RPBE predicts that the bound vacancy–nitrogen pair in Co [Fm-3m] (ferromagnetic phase) (remark: not checked against measurements) has a log₁₀(N_vac/N_host) for a trapped N fraction of 0.5 at T = 100 °C of -6.5, a log₁₀(N_vac/N_host) for a trapped N fraction of 0.5 at T = 400 °C of -3.9 and a log₁₀(N_vac/N_host) for a trapped N fraction of 0.5 at T = 800 °C of -2.8.
DFT-LDA gives rock-salt Al0.83Sc0.17N doped with 16.7 at.% Ga (cation basis) (0 GPa, Al32Sc8Ga8N48 quasirandom supercell, single configuration) a lattice parameter a of 4.125 Å.
PBE0-D3(BJ)/SMD//B3LYP-D4 predicts that the aqueous cleavage of the In-O bond of [In(OH)3-OSi(OH)3]⁻ (a cluster model of a silicate of In) by HF with H3O⁺ (3 further explicit waters, etchant at 1 mol/L, its parts already together, a path on which the metal first binds the new group) (remark: this method missed its lab check; includes the metal's uptake of water; the metal may hold too few waters; forms with a further bridge, which can be much lower, were left out) has a free energy of the pre-reaction complex with respect to the isolated reactants at 25 °C of -79.8 kJ/mol, a free energy of the In–F bond-forming transition state TS1 relative to the isolated reactants at 25 °C of -59.5 kJ/mol, a Gibbs free energy of the first intermediate (bond intact, new non-water ligand on the metal) relative to the separated reactants at 25 °C of -93.0 kJ/mol, a free energy of the second transition state (2 hydrogen transfers) with respect to the isolated reactants at 25 °C of -72.7 kJ/mol, a G_rel of intermediate 2 after coordination of a new non-water ligand to the metal and before bond cleavage (25 °C, reference: separated reactants) of -74.6 kJ/mol and a Gibbs energy ΔG of the In–O bond-breaking transition state TS3 at 25 °C referenced to infinitely separated reactants of -64.7 kJ/mol.
PBEsol ΔSCF on r2SCAN+rVV10 geometries gives a surface Zn atom (bonded to 3 O, and to N of the adsorbate; 1.7 Å below the adsorbate-free surface's top heavy atom) beside intact adsorbed N2O on clean amorphous InGaZnO4 surface (surface concentration Γ = 0.86 nm⁻²) (remark: its lab check passed, but had no case like this; one small patch, and a learned potential made the glass; its calibration, in a metal, may not carry over) a Zn 2p3/2 core-electron binding energy (CEBE) from the adsorbate-free substrate's vacuum level on a scale anchored to one measured line of 1027.69 eV.
transition-state theory on r2SCAN+rVV10 predicts that the reaction [C2H3O2]* + WCl5 → Cl* + [C2H3O2]WCl4 at a full inhibitor layer of acetic acid (bound by AcOH + NH2* → C2H3O2* + NH3; 4.3 per nm²) on a-Si3N4 with 4.3 NH2/nm² and 4.3 NH/nm² (in-plane cell area 1.16 nm², pressure of the gas 10 Pa) (remark: not checked against measurements; its edge-sharing tetrahedra may be unusually reactive; one patch of a glass that a learned potential made; the slab has a lower form; with estimated vibrations) has a log10 of the site-normalised net rate (s⁻¹) at 250 °C, parallel reactions not considered of -4.4, a log10 of the site-normalised net rate (s⁻¹) at 400 °C, parallel reactions not considered of -3.5 and a log10 of the site-normalised net rate (s⁻¹) at 550 °C, parallel reactions not considered of -3.0.
r2SCAN+SOC predicts that Au2Nb3 [I4/mmm] (after r2SCAN structural relaxation) has an average Fermi velocity of 4.33 ×10⁵ m/s.
r²SCAN predicts that an extra Zn atom in amorphous AlN (charge 0, mean over cells) (remark: a learned potential made the glass; charge or spin leaves the guest in some cells) has a Bader atomic charge of Zn at the TS of the hop of 1.02 e, a total spin moment at the transition state (TS) of the hop of 0 μB, a minimum Zn–neighbour separation at the saddle point of the migration path of 1.87 Å and an E_strain of the glass (transition state of migration) of 7.28 eV.
HSE06 on r2SCAN geometries predicts that Sb on Te's site at the perfect screw dislocation in CdTe [F-43m] (Burgers vector 1/2⟨110⟩, line along ⟨110⟩, core structure: shuffle set, in the middle of a six-membered ring, one defect per 18.5 Å of line) (remark: the same calculation in r2SCAN missed its lab check in Si; the core shifts or is rebuilt, so it depends on the defects' spacing) has a defect–dislocation interaction energy, attraction counted as positive, Fermi energy 0.12 eV above the valence band edge of 1.67 eV and a defect–dislocation interaction energy, attraction counted as positive, Fermi energy 1.41 eV above the valence band edge of 0.11 eV.
HSE06-D3//r2SCAN+rVV10 gives BuPO3H2 adsorbed on dried amorphous SiO2, with strained, exposed Si and 1.4 free OH per nm² (intact molecule, surface coverage 0.69 nm^-2) (remark: the same calculation in r2SCAN+rVV10 missed its lab check; one small patch, and a learned potential made the glass; the surface is metastable, as it has a lower form; at best metastable, as a reacted form is lower in r2SCAN+rVV10) an adsorbate binding energy Eb (more negative = stronger binding) of -2.48 eV.
LAK on r2SCAN geometries predicts that an O atom (bonded to 1 In and 2 Ga; 3.29 Å from the defect) at interstitial H (charge -1; as H on metal; nearest metals Ga at 1.5 Å, In at 3.0 Å, In at 3.0 Å, Ga at 3.1 Å and Ga at 3.2 Å) in non-crystalline In-Ga oxide of metal composition In:Ga = 1:2 (remark: such values missed their lab check; a learned potential made the glass; usually not the lowest form at this charge) has a ¹⁷O C_Q of 5.60 MHz.
HSE06-D3(BJ)//r2SCAN+rVV10 gives the reaction H* + H* → H2(g) (recombinative desorption; both atoms leave one Ge atom) with both atoms from the first of two neighbouring top atoms that aren't dimerised (GeH-H and GeH-H) on H-covered Si(001)-2×1, with its top two layers of Ge (A = 2.36 nm² per surface cell) (remark: r2SCAN+rVV10 missed its lab check on barriers) an Ea of 1.73 eV and a reverse barrier height with respect to the products in their adsorbed state of 0.70 eV.
r2SCAN-D4//PBE0-D3(BJ) predicts that the gas-phase reaction Co(tmeda)Cl2 → Co(tmeda)Cl + Cl (tmeda: tetramethylethylenediamine) (remark: not checked against measurements) has a 298 K enthalpy of reaction of 410.1 kJ/mol.
ωB97M-V//ωB97X-D3(BJ) gives the gas-phase dissociation SbPhCl2⁻ → SbPhCl + Cl⁻ (remark: not checked against measurements) a ΔE of dissociation at 0 K of 1.50 eV.
RPBE//rev-vdW-DF2 gives the CH3CH2CH2 adsorbate on Mo(321) (remark: the same calculation in rev-vdW-DF2 missed its lab check) an energy of formation from CH4(g) and H2(g) of 1.74 eV.
r2SCAN+rVV10 predicts that initially clean anatase TiO2(101) after adsorption of 5.2 HCl/nm² (surface area of 1.16 nm² per cell) has a change in vacuum level on surface modification, aligned to the potential in the slab interior of 0.81 eV.
DD-PBE0 on HSE06 geometries predicts that a carbon-on-silicon antisite defect next to a silicon-site vacancy (CSi–VSi) in 4H-CSi [P6_3mc] (4H polytype, charge -2, spin 1, on the hexagonal site of Si and the quasi-cubic site of Si, about C1 symmetry, nucleus: Si with 4 C at 1.87 to 1.91 Å, 1.89 Å from the atom with the most spin, mean of 2 alike) has a net spin within the atom's Voronoi cell of 0.009 electrons.